crystal  case  theory  remark  result
Nb3Ga on GaP(001)  -  r2SCAN with HSE06 band edges  this method failed its lab check  n-type Schottky barrier height 0.96 eV; p-type Schottky barrier height 1.27 eV
Ir2Si on InGaAs2(110)  -  r2SCAN with HSE06 band edges  this method failed its lab check  n-type Schottky barrier height -0.34 eV; p-type Schottky barrier height 0.86 eV
monoclinic ZnWO4(110) contacted by hexagonal Ti5Si3(10-10)  -  r2SCAN+rVV10 with HSE06 band edges  this method failed a lab check: a barrier's change between two metals on one substrate  n-type Schottky barrier height 0.32 eV; p-type Schottky barrier height 4.03 eV
Sn(100)–MoSe2 monolayer interface  -  r2SCAN+rVV10 with HSE06 band edges  this method failed a lab check: a barrier's change between two contacts, against spectra  n-type Schottky barrier height 0.692 eV; p-type Schottky barrier height 1.113 eV
Cmcm CrB(010) on P-4m2 AlInAs2(001) [zincblende (100)]  -  r2SCAN+rVV10 with HSE06 band edges  this method failed a lab check: a barrier's change between two metals on one substrate  n-type Schottky barrier height 0.71 eV; p-type Schottky barrier height 0.69 eV
RhPb on AlGaN2(0001)  -  r2SCAN with HSE06 band edges  this method failed its lab check  n-type Schottky barrier height 1.30 eV; p-type Schottky barrier height 2.88 eV
hexagonal Si3N4(10-10) contacted by tetragonal Ta2B(101)  -  r2SCAN+rVV10 with HSE06 band edges  this method failed a lab check: a barrier's change between two metals on one substrate  n-type Schottky barrier height 3.05 eV; p-type Schottky barrier height 2.74 eV
LaSi/ZnS(110)  -  r2SCAN with HSE06 band edges  this method failed a lab check: a barrier's change between two contacts on one III–V crystal; this method failed a lab check: a barrier's change between two nitrides or other such compounds on Si or Ge  n-type Schottky barrier height 0.86 eV; p-type Schottky barrier height 2.50 eV
TaRh3/O-terminated diamond(001)  -  r2SCAN with HSE06 band edges  this method failed its lab check  n-type Schottky barrier height 2.96 eV; p-type Schottky barrier height 2.34 eV
monoclinic ScAl3N4(010) [wurtzite (11-20)] contacted by tetragonal Mo5Si3(101)  -  r2SCAN+rVV10 with HSE06 band edges  this method failed a lab check: a barrier's change between two metals on one substrate  n-type Schottky barrier height 2.09 eV; p-type Schottky barrier height 2.95 eV
Al(111) on a scheelite-type PbWO4(101) substrate  -  r2SCAN+rVV10 with HSE06 band edges  -  n-type Schottky barrier height 1.50 eV
Si(001)/MoSi2(110) heterointerface with Sn atoms occupying Si sites  1.12 × 10¹⁴ atoms per square centimeter  hybrid DFT (HSE06)  an idealized interface; the same calculation in r2SCAN failed its lab check  Schottky barrier height for electrons, φBn 0.80 eV; Schottky barrier height for holes 0.35 eV
Cmcm V2B3(010) on Fm-3m ZrO2(111)  -  r2SCAN+rVV10 with HSE06 band edges  this method failed a lab check: a barrier's change between two metals on one substrate  n-type Schottky barrier height 1.43 eV; p-type Schottky barrier height 3.56 eV
rhombohedral AlF3(0001) contacted by rhombohedral Sb(0001)  -  r2SCAN+rVV10 with HSE06 band edges  this method failed a lab check: a barrier's change between two metals on one substrate  n-type Schottky barrier height 0.71 eV; p-type Schottky barrier height 10.040 eV
GaN channel with an a-TbYO3 dielectric  -  r2SCAN with hybrid band edges  a learned potential made the glass; this method failed a lab check: barrier for electrons; 4f levels left out  electron tunneling barrier 1.404 eV
Sr5Si3/Si(001), with segregated Sn  -  r2SCAN with HSE06 band edges  this method failed its lab check  n-type Schottky barrier height 0.24 eV; p-type Schottky barrier height 0.88 eV